Simulation summary

Task: estimate the r2SCAN+rVV10 result for Cs2AgAsCl6 (Amm2, No. 38).
Answer: cell volume per atom 29.1 A^3/atom

Q: What does r2SCAN+rVV10 give for Na4P2S7 (Fmm2, No. 42)?
A: The cell volume per atom is 22.0 A^3/atom.

Task: estimate the DFT-r2SCAN result for KBaHgBi (Pbcm, No. 57).
Answer: cell volume per atom 38.0 A^3/atom

Q: What does DFT-r2SCAN give for Na2LiPb (P6_3/mmc, No. 194)?
A: The cell volume per atom is 27.9 A^3/atom.

Q: What does DFT-PBE give for LaTiSi (I4/mmm)?
A: The cell volume per atom is 23.1 A^3/atom.

Task: estimate the DFT-HSE06 result for RbAu2NbTe4 (P2).
Answer: cell volume per atom 37.6 A^3/atom

Task: estimate the DFT-r2SCAN result for Ba2CrWO6 (I4/mmm, No. 139).
Answer: cell volume per atom 13.7 A^3/atom

Task: estimate the r2SCAN+D4 result for Bi2ONF (Pnma, No. 62).
Answer: cell volume per atom 17.1 A^3/atom